DFT results

formula, space group, system, functional, remark, result
NiAl, Pm-3m, "Ti on Al's site, rich limits set by the pure elements or spontaneous vacancies, ignoring other compounds", r²SCAN, not checked against measurements, "solution energy (Ni-rich, Ti from bulk Ti) -0.92 eV; solution energy (Al-rich, Ti from bulk Ti) 0.14 eV"
rhodium silicide, Pnma, "one B atom captured by the Si monovacancy, B adjacent to 6 Rh and 2 Si, including the cost of creating the vacancy, B2H6 as B source with H2 as by-product, elemental reservoir for the removed Si", RPBE on rescaled r2SCAN geometries, not checked against measurements, solution energy (without zero-point energy) 2.08 eV; solution energy (with zero-point energy from r2SCAN) 1.71 eV
interstitial Ga solute atom in organically modified silicate glass (SiCOH) with two methyl groups to every three Si, -, "q = +1, EF = Eg/2 above the VBM, average of the lowest-energy sites of all cells", HSE06 on r2SCAN geometries, not checked against measurements; the glass is a bond-switching model, solution energy (against a free Ga atom) -1.56 eV
CuAl2, I4/mcm, Co on Al's site, r²SCAN, not checked against measurements, solution energy (against bulk Co and bulk Al) 0.76 eV
phosphosilicate glass with one P to eight Si (modelled as Si32P4O74), -, "one CO molecule, at one cell's lowest site, centred 3.19 Å from the nearest atom of the undisturbed glass, closest contact C to O 3.13 Å", r2SCAN+rVV10, not checked against measurements; the glass is a bond-switching model, "solution energy (from the free gas, negative if bound) -0.33 eV; zero-point correction to the solution energy 0.02 eV"
organosilicate glass (SiCOH) with CH3/Si = 1/3 (Si30C10O55H30 model), -, "one NO molecule, at the minimum-energy site of one simulation cell, centre 2.2 Å from the closest atom of the guest-free glass, closest contact O···H = 2.57 Å", PBE0-D3(BJ) on r2SCAN+rVV10 geometries, not checked against measurements; the glass is a bond-switching model; the search can miss sites where the gas takes an electron or reacts; a lower site may be missing, "solution energy (from the free gas, negative if bound) -0.19 eV"
hafnium nitride, Fm-3m, manganese interstitial, PBEsol on r2SCAN geometries, not checked against measurements, solution energy (against bulk Mn) 7.35 eV
amorphous phase of Al2O3, -, "one Kr atom, at the minimum-energy site of one simulation cell, centre 2.5 Å from the closest atom of the guest-free glass, closest contact Kr···O = 2.72 Å", r2SCAN+rVV10, not checked against measurements; a learned potential made the glass; bonds of the glass change, "solution energy (from the free gas, negative if bound) 2.20 eV; zero-point correction to the solution energy 0.03 eV"
tungsten disilicide, I4/mmm, tungsten-site lithium, PBEsol on r2SCAN geometries, not checked against measurements; may not be converged with the cell's size, solution energy (against bulk Li and bulk W) 2.16 eV
Pd2Si, P-62m, "interstitial H, most stable site, H next to 4 Pd, H taken from H2 gas", r²SCAN, not checked against measurements, solution energy (without zero-point energy) 0.71 eV; solution energy (with zero-point energy) 0.71 eV
organosilicate glass (SiCOH) with CH2 as a quarter of its bridges (modelled as Si32C16O48H32), -, "one CO molecule, at one cell's lowest site, centred 3.26 Å from the nearest atom of the undisturbed glass, closest contact O to H 3.07 Å", r2SCAN+rVV10, not checked against measurements; the glass is a bond-switching model, "solution energy (from the free gas, negative if bound) -0.28 eV; zero-point correction to the solution energy 0.02 eV"
porous organosilicate glass (SiCOH) with two methyl groups to three Si (modelled as Si27C18O45H54), -, "one Ne atom, at one cell's lowest site, centred 3 Å from the nearest atom of the undisturbed glass, closest contact Ne to H 2.99 Å", rev-vdW-DF2 on r2SCAN+rVV10 geometries, not checked against measurements; the glass is a bond-switching model, "solution energy (from the free gas, negative if bound) -0.08 eV"
amorphous phase of Si2N2O, -, "one triplet O2 molecule, min.-energy site, 1 cell, d(center–nearest atom) = 2.42 Å in pristine glass, min. contact d(O···O) = 2.54 Å", r2SCAN+rVV10, not checked against measurements; a learned potential made the glass; the search can miss sites where the gas takes an electron or reacts, "solution energy (from the free gas, negative if bound) 0.30 eV; zero-point correction to the solution energy 0.05 eV"
molybdenum disilicide, I4/mmm, silver interstitial, r²SCAN, not checked against measurements; may not be converged with the cell's size, solution energy (against bulk Ag) 6.69 eV
an extra Co atom in amorphous HfSiO4, -, "charge +1, Fermi level at mid-gap, mean over cells' lowest sites", r²SCAN, not checked against measurements; a learned potential made the glass, solution energy (against bulk Co) 1.10 eV; solution energy (against a free Co atom) -3.53 eV
TiN, Fm-3m, Fe on N's site, RPBE on r2SCAN geometries, not checked against measurements, solution energy (against bulk Fe and N2) 5.92 eV
interstitial Cu atom in low-density a-SiO2, -, "q = +2, EF = Eg/2 above the VBM, average of the lowest-energy sites of all cells", DD-PBE0 on r2SCAN geometries, not checked against measurements; the glass is a bond-switching model, solution energy (against a free Cu atom) -0.02 eV
scandium trialuminide, Pm-3m, "one I atom captured by the Sc monovacancy, I coordinated by 3 Sc and 9 Al, one Al displaced from its site onto the Sc sublattice, vacancy formation energy included, I from HI with H2 as by-product, removed Sc referenced to elemental Sc", r2SCAN+rVV10 on rescaled r2SCAN geometries, not checked against measurements, solution energy (without zero-point energy) 5.44 eV; solution energy (with zero-point energy from r2SCAN) 5.45 eV
TiAlN2, I41/amd, "lithium interstitial, chemically ordered alloy", r²SCAN, not checked against measurements, solution energy (against bulk Li) 4.49 eV
Ni atom dissolved interstitially in amorphous Al2O3, -, "q = -1, EF = Eg/2 above the VBM, average of the lowest-energy sites of all cells", r²SCAN, not checked against measurements; a learned potential made the glass, solution energy (against bulk Ni) 4.25 eV; solution energy (against a free Ni atom) -0.34 eV
TiSi2, Fddd, "Br trapped at a vacancy of Ti, Br next to 4 Ti and 10 Si, one Si atom moved from its own site to a site of Ti, including the vacancy's formation, Br taken from HBr with release of H2, removed Ti referred to the pure element", PBEsol on rescaled r2SCAN geometries, not checked against measurements, solution energy (without zero-point energy) 5.61 eV; solution energy (with zero-point energy from r2SCAN) 5.62 eV
WC, P-6m2, "Ru on C's site, rich limits set by the pure elements or spontaneous vacancies, ignoring other compounds", RPBE on r2SCAN geometries, not checked against measurements, "solution energy (W-rich, Ru from bulk Ru) 7.15 eV; solution energy (C-rich, Ru from bulk Ru) 7.56 eV"
an extra V atom in amorphous W2N, -, "relaxed from the largest voids, mean over sites", r²SCAN, not checked against measurements; a learned potential made the glass; the glass settled further at some sites, solution energy (against bulk V) -0.91 eV
"a-SiCN:H (21 at.% H, Si46N32C26H28)", -, "one N2 molecule, at the minimum-energy site of one simulation cell, centre 1.79 Å from the closest atom of the guest-free glass, closest contact N···H = 2.41 Å", r2SCAN+rVV10, "not checked against measurements; the glass is a bond-switching model; bonds of the glass change; for the intact gas, which may also react with the glass; counted from a lower form of the glass", "solution energy (from the free gas, negative if bound) -0.24 eV; zero-point correction to the solution energy 0.02 eV"
an extra Na atom in organosilicate glass (SiCOH) with one methyl group to three Si, -, "charge +1, Fermi level at mid-gap, mean over cells' lowest sites", DD-PBE0 on r2SCAN geometries, not checked against measurements; the glass is a bond-switching model, solution energy (against a free Na atom) -2.98 eV
single Ca atom inserted into an amorphous SiN:H network with 20 at.% H, -, "q = +2, EF = Eg/2 above the VBM, average of the lowest-energy sites of all cells", DD-PBE0 on r2SCAN geometries, not checked against measurements; the glass is a bond-switching model; the guest binds to a flaw of the glass in some cells, solution energy (against a free Ca atom) -3.52 eV
Ti2CN, I41/amd, "titanium-site silver, chemically ordered alloy", RPBE on r2SCAN geometries, not checked against measurements, solution energy (against bulk Ag and bulk Ti) 7.01 eV
interstitial Ru in Si-rich a-SiN:H (13 at.% H), -, "q = -1, EF = Eg/2 above the VBM, average of the lowest-energy sites of all cells", PBEsol on r2SCAN geometries, not checked against measurements; the glass is a bond-switching model, solution energy (against bulk Ru) 1.35 eV; solution energy (against a free Ru atom) -6.42 eV
Ir atom dissolved interstitially in amorphous Ir45Ta55, -, "relaxed from the largest voids, site-averaged", r²SCAN, not checked against measurements; a learned potential made the glass, solution energy (against bulk Ir) -0.58 eV; solution energy at the easiest hop's saddle (against bulk Ir) 1.05 eV
interstitial Mg in OH-containing a-SiO2 at one OH group per six Si, -, "q = +2, EF = Eg/2 above the VBM, average of the lowest-energy sites of all cells", r2SCAN+rVV10 on r2SCAN geometries, not checked against measurements; the glass is a bond-switching model, solution energy (against bulk Mg) -1.23 eV; solution energy (against a free Mg atom) -3.05 eV
CoSi, P213, "interstitial F, most stable site, F next to 2 Si and 2 Co, F taken from F2 gas", RPBE on rescaled r2SCAN geometries, not checked against measurements, solution energy (without zero-point energy) 2.95 eV; solution energy (with zero-point energy from r2SCAN) 2.99 eV
trimolybdenum silicide, Pm-3n, "oxygen interstitial, ground-state site, O source gas: O2", PBEsol on rescaled r2SCAN geometries, not checked against measurements, solution energy (without zero-point energy) 0.54 eV; solution energy (with zero-point energy from r2SCAN) 0.60 eV